Crystal	Space group	Functional	Result
Cd<sub>3</sub>Zn<sub>3</sub>(BO<sub>3</sub>)<sub>4</sub>	R3	r²SCAN	mean Bader basin volume (Cd) 15.5 Å³; mean Bader basin volume (Zn) 10.4 Å³; mean Bader basin volume (B) 1.6 Å³; mean Bader basin volume (O) 14.0 Å³
Sr<sub>2</sub>PtAgSn<sub>2</sub>	Pmc2<sub>1</sub>	r²SCAN	mean Bader basin volume (Sr) 19.4 Å³; mean Bader basin volume (Pt) 30.8 Å³; mean Bader basin volume (Ag) 27.1 Å³; mean Bader basin volume (Sn) 28.7 Å³
Pb<sub>3</sub>FeF<sub>9</sub>·H<sub>2</sub>O	P-1	r2SCAN+U	mean Bader basin volume (Pb) 20.4 Å³; mean Bader basin volume (Fe) 7.2 Å³; mean Bader basin volume (O) 16.4 Å³; mean Bader basin volume (H) 1.8 Å³; mean Bader basin volume (F) 14.0 Å³
ZrTe<sub>3</sub>O<sub>8</sub>	Ia-3	r²SCAN	mean Bader basin volume (Zr) 9.9 Å³; mean Bader basin volume (Te) 18.4 Å³; mean Bader basin volume (O) 15.0 Å³
Sc<sub>6</sub>CuZn<sub>5</sub>	Cmmm	r²SCAN	mean Bader basin volume (Sc) 12.2 Å³; mean Bader basin volume (Cu) 23.9 Å³; mean Bader basin volume (Zn) 24.4 Å³
C<sub>13</sub>H<sub>14</sub>O<sub>3</sub>S<sub>2</sub>	P2<sub>1</sub>	r2SCAN+rVV10	mean Bader basin volume (C) 10.8 Å³; mean Bader basin volume (H) 6.5 Å³; mean Bader basin volume (O) 17.1 Å³; mean Bader basin volume (S) 15.5 Å³
FrSeO<sub>2</sub>F	P2<sub>1</sub>/m	r²SCAN	mean Bader basin volume (Fr) 41.9 Å³; mean Bader basin volume (Se) 17.6 Å³; mean Bader basin volume (O) 19.3 Å³; mean Bader basin volume (F) 18.2 Å³
Ba6IrAg3	P21/c	r²SCAN	mean Bader basin volume (Ba) 37.3 Å³; mean Bader basin volume (Ir) 42.9 Å³; mean Bader basin volume (Ag) 50.7 Å³